First-principles data

compound; space group; case; theory; remark; result; measured
CuSn4; P4/nbm; (100) surface, 9.4 Å film; DFT-PBEsol; -; electron work function 4.29 eV; -
CoPd2Cu3Sn2; Pmmm, no. 47; -; DFT-HSE06; -; calculated E_gap 0.00 eV; -
(1 0 0)-oriented W7Mo5 surface; C2/m, no. 12; 13.3 Å thick layer; PET-OMat-S (machine-learned potential); -; E_surf 2.99 J m-2; -
(10-11)-oriented Al surface; R-3m, no. 166; 12.2 Å thick layer; DFT-r2SCAN; -; electron work function 4.07 eV; Al (phase not stated): work function = 4.2 eV (value at 0 K)
LiF2H; R-3m, no. 166; -; DFT-HSE06; -; "lattice constant a 2.988 Å; c 13.12 Å; mass density 2.256 g/cm^3; avg. NN distance rNN 1.355 Å; shortest interatomic distance 1.132 Å"; a = 3.003, c = 13.186 Å (CsCl2I type), density = 2.22 g/cm³
(1 0 0)-oriented BaPd4Ge4 surface; I4/m, no. 87; 8.6 Å thick layer; MS-PBEl; -; DOS within ~0.2 eV of EF 0.348 states/eV per atom; -
(1 0 0)-oriented BaRhIrSn2 surface; I-4m2, no. 119; 6.7 Å thick layer; DFT-r2SCAN; -; electron work function 3.52 eV; -
FePt2; P63/mmc, no. 194; -; DFT-PBEsol; -; "DOS within ~0.2 eV of EF 0.779 states/eV per atom; spin polarisation of the electronic states near the Fermi level -57.16 %; max. atomic spin moment ms 3.098 μB"; -
(1 0 0)-oriented Th2Pd2In surface; P4/mbm, no. 127; 15.6 Å thick layer; DFT-HSE06; -; electron work function 3.17 eV; -
CuBC4N4; P-43m, no. 215; Se at the N position, substitution level 1/16; r²SCAN0; doubtful: the run may have ended in a false, metastable or unconverged electronic or spin state; "calculated largest eigenvalue gap in the neighborhood of the Fermi level 2.493 eV; calculated HOMO-LUMO gap 0.000 eV"; -
RuIn2BiO8; Cmmm, no. 65; neutral Ru-on-In antisite defect, pure-element reservoirs, 24-atom supercell; DFT-r2SCAN; doubtful: the cells may be in different spin or electronic states, so their differences needn't come from the stated change; E_f 1.17 eV; -
(10-10)-oriented Ru3Co2 surface; P-3m1, no. 164; 6.8 Å thick layer; DFT-r2SCAN; doubtful; electron work function 4.74 eV; -